SrYCuTe3 (space group Cmcm) / HSE06+SOC / undoped Seebeck coefficient at 900 K in the density-of-states scattering model: -22 uV/K
AgScS2 (space group P-3m1) / r2SCAN+SOC (remark: The undoped crystal's own electrons and holes change the coefficient by 10 μV/K or more up to 10¹⁸ per cm³ at 900 K, and the second set's often at heavier doping and lower temperature too. Those values hang on the gap, and on giving electrons and holes the same relaxation time. r2SCAN usually makes a gap too narrow. HSE06 gives these bands a gap of 1.91 eV) / undoped Seebeck coefficient at 600 K in the density-of-states scattering model: 68 uV/K / undoped Seebeck coefficient at 900 K in the density-of-states scattering model: -59 uV/K
BaZrN₂ (space group P4/nmm) / r2SCAN+SOC / undoped Seebeck coefficient at 600 K in the density-of-states scattering model: -958 uV/K
BaMg₅Sb₄ (space group P-3m1) / HSE06+SOC / undoped Seebeck coefficient at room temperature in the density-of-states scattering model: 651 uV/K / undoped Seebeck coefficient at 900 K in the density-of-states scattering model: 33 uV/K
Zn₅TeSe₄ (space group I-4m2) / HSE06+SOC / undoped Seebeck coefficient at 900 K in the density-of-states scattering model: -1035 uV/K
Ba₂ZnSbP (space group P2₁/m) / r2SCAN+SOC (remark: The undoped crystal's own electrons and holes change the coefficient by 10 μV/K or more up to 10¹⁸ per cm³ at 600 K and up to 10¹⁹ at 900 K, and the second set's often at heavier doping and lower temperature too. Those values hang on the gap, and on giving electrons and holes the same relaxation time. r2SCAN usually makes a gap too narrow. HSE06 gives these bands a gap of 0.92 eV) / undoped Seebeck coefficient at room temperature in the density-of-states scattering model: 1009 uV/K
SrCa2Te3 (space group P-3m1) / HSE06+SOC / undoped Seebeck coefficient at 900 K in the density-of-states scattering model: -104 uV/K
CdZn₄Se₅ (space group R3m) / r2SCAN+SOC / undoped Seebeck coefficient at 600 K in the density-of-states scattering model: -1078 uV/K
Pb₇SnTe₈ (space group Fm-3m) / r2SCAN+SOC (remark: The undoped crystal's own electrons and holes change the coefficient by 10 μV/K or more up to 10¹⁹ per cm³ at 300 K, up to 10¹⁹ at 600 K and up to 10²⁰ at 900 K, and the second set's often at heavier doping and lower temperature too. Those values, of which some even have their sign reversed, hang on the overlap, and on giving electrons and holes the same relaxation time. r2SCAN can close a real gap. HSE06 gives these bands no gap) / undoped Seebeck coefficient at room temperature in the density-of-states scattering model: -22 uV/K